At the optB88-vdW//rev-vdW-DF2 level, the reaction CC(O)O* → CO2* + C* on Ru(10-15) precovered with 14.8 O per nm² (1.35 nm² cell) (remark: the same calculation in rev-vdW-DF2 missed its lab check on clean surfaces' barriers; the layer rearranges into a higher form than its reference, and a lower one may exist; the search may have missed a lower arrangement of the layer) shows an energy barrier for the surface reaction from the adsorbed initial state of 0.57 eV.
According to r2SCAN, Be substituting for Cu in amorphous Cu50Ta50 (mean over sites) (remark: this method missed its lab check; a learned potential made the glass; only 2 sites gave a value; sites were chosen for an easy hop of the host's atom) has a relative activation energy for vacancy hopping vs Cu (barrier difference less binding) of 0.01 eV.
According to HSE06, Ca migration by the interstitial mechanism in α-quartz GeO2 (space group P3121) (path: the lowest for long-range travel along one line, charge +2) (remark: not checked against measurements) has a lowest eigenvalue of the saddle-point elastic dipole tensor relative to the orientation-averaged ground state (positive for lattice expansion) of -3.7 eV, an intermediate principal value of the saddle-point elastic dipole tensor relative to the orientation-averaged ground state (positive = expansive) of -1.3 eV and a largest eigenvalue of ΔPij = Pij(saddle) − ⟨Pij(ground state)⟩ averaged over orientations (positive for lattice expansion) of 5.4 eV.
According to r2SCAN molecular dynamics, the recoil ejection of Mo from the surface of clean Mo(110) surface after addition of 21.5 H/nm² (kick along the outward normal to the Mo atom, which has 10 Mo-Mo and 4 Mo-H bonds to the surface and lies 1.17 Å below the highest atom, 0.84 nm² cell at 0 K, one trajectory after a recoil of 10.13 eV) has a molybdenum height increase Δh at 13.22 fs of 0.58 Å, a molybdenum height increase Δh at 23.97 fs of 1.01 Å, a molybdenum height increase Δh at 37.17 fs of 1.52 Å, a molybdenum height increase Δh at 52.57 fs of 2.06 Å, a molybdenum height increase Δh at 67.97 fs of 2.54 Å and a molybdenum height increase Δh at 85.57 fs of 3.00 Å.
According to r2SCAN on r2SCAN+rVV10 geometries, a C atom (in a molecule with no bond to the surface; bonded to 2 H and 2 C; one of 2 alike) of intact adsorbed Ru(EtCp)2 on (0001)-oriented β-Si3N4 with surface concentrations of 6.0 × 10¹⁴ NH2/cm² and 6.0 × 10¹⁴ NH/cm² (coverage 0.67 per nm²) has a ground-state QTAIM charge of C of 0.11 e, a Bader charge of C with the core hole (hole charge included) of -1.06 e, an adsorbate's uptake of Bader electrons in response to core ionisation (overstates the charge transfer) of 0.06 and a range (max − min) of C 1s shifts over like atoms in the initial-state approximation of 0.09 eV.
At the PBEsol on rescaled r2SCAN geometries level, an interstitial carbon atom in NTa (space group P-62m) (most stable site, C taken from diamond) (remark: not checked against measurements; the lowest interstitial has a host atom off its site, which may take a high barrier to reach; in the undisturbed crystal it would dissolve less, bind to vacancies much more strongly and perhaps move faster) shows an E_sol (no ZPE) of 2.06 eV.
At the PBEsol + defect scattering theory level, an interstitial oxygen atom adjacent to a vacant lutetium site in LuSi (space group Cmcm) (remark: not checked against measurements; probably only metastable against splitting into two defects) shows an orientationally averaged specific residual resistivity (dilute limit) of 66.3 μΩ cm per at.%.
According to r2SCAN, an interstitial tungsten atom in monoclinic HfO2 (space group P21/c) (net spin 1 μB at charge -1 and 0 μB at charge -2) (remark: the host also self-traps holes; such energies were too low in their lab check) has a vertical optical emission energy, defect to valence band, charge -2 before capture of 3.56 eV.
According to DD-r2SCAN, substitutional cobalt on the hafnium site in zircon-type HfO4Si (in its lowest form at each charge) (remark: the supercell may bias an open shell's anisotropy; not checked against measurements) has a linear strain dependence of the formation energy under in-plane biaxial tension on (001), defect charge -1, Fermi level pinned at the valence band edge of 163 meV/%, a lowest slope of formation energy vs. tensile strain among defect orientations, uniaxial stress along [100], charge -1, Fermi level at the valence band maximum of 53 meV/% and a strain coefficient of the formation energy (tension positive) for uniaxial loading along [100] with free lateral relaxation, most positive over orientations, charge -1, Fermi level at EV of 102 meV/%.
According to HSE06 on r2SCAN geometries, an O atom (neighbours Ga at 1.84 Å (which has 4 O), Zn at 2.02 Å (5 O), Zn at 2.04 Å (4 O); 2.44 Å from the defect) at interstitial H (charge -1; as H on metal; nearest metals Zn at 1.7 Å, Ga at 2.0 Å, Zn at 2.0 Å, Ga at 3.1 Å and Zn at 3.2 Å) in amorphous multicomponent oxide with In, Ga and Zn cations in a mole ratio of 2:1:2 (remark: such values missed their lab check; a learned potential made the glass; usually not the lowest form at this charge) has a ¹⁷O quadrupolar coupling constant C_Q of 4.95 MHz and an EFG asymmetry parameter η of 0.07.
According to optB88-vdW//rev-vdW-DF2, the CHOH* → HCO* + H* step on ZrSi2(021) with Si termination and axes c < a < b (remark: not checked against measurements) has a reaction energy E_rxn, non-interacting separate adsorbates of -0.72 eV.
According to ωB97X-D3(BJ), gaseous Cr(C6H6)(CO)2⁺ (quartet, cation of: (benzene)dicarbonylchromium) has a net Hirshfeld charge on the Cr atom of 0.37 e, a Hirshfeld charge on the benzene ligand of 0.51 e, a Hirshfeld charge q(CO) of each carbonyl ligand of 0.06 e, a Hirshfeld atomic spin population of chromium of 2.73, a Hirshfeld spin population on the benzene ligand of 0.16 and a Hirshfeld α − β electron population per carbonyl ligand of 0.05.
At the LAK on r2SCAN geometries level, an O atom (bonded to 2 In and 2 Zn; 3.90 Å from the defect) at interstitial H (charge +1; as a hydroxyl; nearest metals Zn at 2.4 Å, Zn at 2.4 Å, Zn at 2.6 Å, Zn at 2.6 Å and In at 2.6 Å) in amorphous In-Zn oxide (In:Zn = 1:3) (remark: such values missed their lab check; a learned potential made the glass) shows a ¹⁷O quadrupolar coupling constant C_Q of 0.44 MHz.
According to PBEsol on HSE06 geometries, Ta on Al's site in wurtzite AlN (space group P63mc) (charge 0, spin 1, about C3v symmetry, nucleus: N with 3 Al at 1.86 to 1.89 Å and 1 Ta at 2.04 Å, 2.04 Å from the atom with the most spin, mean of 3 alike) has a ¹⁴N isotropic hyperfine coupling constant of -1.17 MHz, a ¹⁴N anisotropic hyperfine constant b (A∥ = a + 2b) of 1.29 MHz, a ¹⁴N NQCC of 0.47 MHz and a local spin population from Voronoi analysis of 0.088 electrons.
At the HSE06 on r2SCAN geometries level, an O atom (bonded to 4 Zn at 1.94 to 2.01 Å) in amorphous ternary oxide containing gallium and zinc in a mole ratio of 1 to 5 (defect-free, quenched sample 5) (remark: such values missed their lab check; a learned potential made the glass) shows a ¹⁷O quadrupolar coupling constant C_Q of 3.39 MHz.
At the PBEsol on HSE06 geometries level, Si on Ga's site next to a vacancy of Ga in zinc-blende GaAs (space group F-43m) (charge -1, spin 1/2, about C1 symmetry, nucleus: As with 3 Ga at 2.42 to 2.46 Å, 3.6 Å from the atom with the most spin) shows a ⁷⁵As NQCC of -38.1 MHz and a local spin population from Voronoi analysis of 0.094 electrons.
At the HSE06 on r2SCAN geometries level, InN (P63mc) with O on 6.25% of the N sites (2.0×10²¹ cm⁻³) (periodic array of neutral dopants, at the undoped r2SCAN lattice, no spin-orbit coupling) (remark: this method missed its lab check) shows an EF − EV of 2.485 eV, an upward shift of the absorption onset energy of 2.105 eV, an optical m* for n-type carriers of 0.510 m_0 and an unscreened free-carrier plasma energy of 2.33 eV.
At the HSE06 at r2SCAN's lattice level, substitutional gallium on the aluminum site adjacent to an interstitial hydrogen atom in theta-Al2O3 (space group C2/m) (charge -1, C1 symmetry) shows a mean H–Al distance (defect H to 2 Al neighbours) of 1.617 Å.
According to RPBE//rev-vdW-DF2, the reaction H2* → 2 H* on Si-terminated IrSi(011) (axes b < a < c) precovered with 15.3 Si per nm² (1.57 nm² cell) (remark: not checked against measurements; a stray imaginary mode, so a lower structure may lie near; the surface itself rearranges; the layer is metastable) has a reaction energy E_rxn, non-interacting separate adsorbates of -1.40 eV.
At the PBEsol level, the band of the O-H stretch of hydrogen-bonded OH bonded to Si (the lower in wavenumber of 2 such; one mode per cell) at the reacting site after the step O-H* + O-Ru(C5H5)* → (O)2Ru* + CpH (earlier: RuCp2 binds at O-H and loses Cp as CpH) on amorphous SiO2 with 4.1 OH per nm² (1.5 nm² cell) (remark: one small patch, and a learned potential made the glass; the product may have lower forms) shows an avg. bond length (stretching bonds) of 0.997 Å.
According to r2SCAN+rVV10 on r2SCAN geometries, a single Mo interstitial in amorphous SiOₓ, x = 1.75 (mean over cells' lowest sites) (remark: not checked against measurements; the glass is a bond-switching model) has a charge-state transition level (2+/+) referenced to the VBM of 0.69 eV and a charge-state transition level (+/0) referenced to the VBM of 2.14 eV.
According to LAK on r2SCAN geometries, an O atom (bonded to 1 In and 2 Ga; to 2 In and 2 Ga without the defect; 2.74 Å from the defect) at interstitial H (charge -1; as H on metal; nearest metals In at 1.8 Å, In at 2.0 Å, Ga at 2.4 Å, Ga at 3.3 Å and Ga at 3.6 Å) in amorphous ternary oxide containing indium and gallium in a mole ratio of 2 to 1 (remark: such values missed their lab check; a learned potential made the glass; usually not the lowest form at this charge) has a ¹⁷O quadrupolar coupling constant C_Q of 4.99 MHz.
At the r2SCAN level, Mn substituting for Si at the (101) twin boundary in C54 TiSi2 (1.24 solute atoms per nm², with a the shortest axis and c the longest) (remark: not checked against measurements) shows a ΔE_seg, most stable site, referenced to the like site in bulk TiSi2 (negative for binding) of -0.79 eV.
At the r2SCAN+rVV10 level, a C atom (in C4H10GaO3; bonded to 3 H and C) of the adsorbed product of the step O-GaEt2* + O3 → O-GaEt(CH2CH2-OOOH)* (earlier: GaEt3 binds at O-H and loses Et as C2H6) on (010)-oriented β-Ga2O3 with a hydroxylated surface (terminal OH: 5.8 × 10¹⁴ cm⁻², bridging OH: 5.8 × 10¹⁴ cm⁻²) (coverage 0.73 per nm²) (remark: the product may have lower forms) shows an interatomic distance between bonded C and H atoms of 1.09 Å, a d(C–C) of 1.54 Å and a vertical position with respect to the top non-H surface atom prior to adsorption of 1.6 Å.